DFT results

Au₃Ag₂Ba (P6/mmm) was studied in LDA, where its density equals 12.66 g/cm³ and its states at Fermi level equals 0.45 per eV per atom.
Within r²SCAN, TiBa₄O₆ (I4/mmm) is found to have a density of 5.97 g/cm³, an energy above competing phases of 17 meV/atom and a cohesive energy of 5.80 eV/atom.
Y₂CaO₂ (I4/mmm) was studied in r²SCAN, where its density equals 3.15 g/cm³, its cohesive energy equals 5.71 eV/atom and its states at Fermi level equals 0.57 per eV per atom.
Within r2SCAN+rVV10, ReNbO₆ (P2₁/m) is found to have a density of 5.90 g/cm³, an energy above competing phases of 10 meV/atom and a cohesive energy of 6.19 eV/atom.
Rh₃Sc₄ (Cmmm) (spin polarization neglected) was studied in r²SCAN, where its density equals 6.22 g/cm³, its cohesive energy equals 5.48 eV/atom and its states at Fermi level equals 0.626 per eV per atom.
Al₂In₃LiAs₄Te₂ (P4̄m2) was studied in r2SCAN+rVV10, where its density equals 4.83 g/cm³ and its cohesive energy equals 3.40 eV/atom.
Ti₅C₄Bi (P6₃/mmc) was studied in r²SCAN, where its density equals 6.68 g/cm³, its cohesive energy equals 6.43 eV/atom and its states at Fermi level equals 0.41 per eV per atom.
AlZnON (P4₁) was studied in r²SCAN, where its density equals 4.39 g/cm³, its energy above competing phases equals 27 meV/atom and its cohesive energy equals 4.84 eV/atom.